Calculated properties

[GAM] SrPd2Ga3 (P6/mmm), zirconium-for-strontium substitution (ZrSr), 16.7% Zr substitution: near-Fermi-level density of states (DOS, window half-width ≈ 0.4 eV) = 0.461 states/eV per atom